- amorphous InGaZnO4 of low density (4.75 g/cm³), In atom (bonded to 5 O at 2.08 to 2.24 Å), defect-free, quenched sample 6: HSE06 on r2SCAN geometries (remark: such values missed their lab check, which had only other elements; a learned potential made the glass) quadrupole coupling C_Q of ¹¹⁵In 147 MHz